Simulation summary

With r²SCAN, we obtain for orthorhombic MgZr₃PdPt₂In₂ (Amm2) a 4d orbital population per Zr atom (occupied states) of 3.0, a mean energy of the filled zirconium 4d states measured from the Fermi level of -2.37 eV, a 4d orbital population per Pd atom (occupied states) of 9.3, a mean energy of the filled palladium 4d states measured from the Fermi level of -3.64 eV, a 5d orbital population per Pt atom (occupied states) of 8.9 and a mean energy of the filled platinum 5d states measured from the Fermi level of -3.94 eV.
Calculations on cubic ScAuZnIn (F4̄3m) with r²SCAN yield a scandium 3d density of states at the Fermi energy per eV per scandium atom of 0.52, a gold 5d density of states at the Fermi energy per eV per gold atom of 0.054, a zinc 3d density of states at the Fermi energy per eV per zinc atom of 0.005, an indium 5s density of states at the Fermi energy per eV per indium atom of 0.027 and an indium 5p density of states at the Fermi energy per eV per indium atom of 0.20.
With r²SCAN, we obtain for orthorhombic NaPa₂UO₈ (F222) a net magnetization of 0.076 T.
Calculations on orthorhombic BaPbAl₄O₈ (Imm2) with r²SCAN yield an E_f of -3.01 eV/atom.